First-principles data

When the reaction O-H* + MoO2Cl2 → O-MoO2Cl* + HCl at a full inhibitor layer of 1,3-dimethylimidazol-2-ylidene (bound by IMe + H* → C5H9N2*; 0.7 per nm²) on amorphous SiO2 with 4.1 OH per nm² (1.45 nm² cell, gas at 10 Pa) is calculated with transition-state theory on HSE06-D3(BJ)//r2SCAN+rVV10 (remark: not checked against measurements; one patch of a glass that a learned potential made; the slab has a lower form; with estimated vibrations), the kB T² d ln k/dT for the reaction from the adsorbed state at 400 °C is 1.28 eV, the log10 of the surface reaction rate constant relative to the adsorbed state, k in s⁻¹, T = 400 °C is 3.7, the log10(k_−1/s⁻¹) for the reverse step at 400 °C is 11.8 and the log10 of the reactive sticking coefficient at 400 °C is -2.3.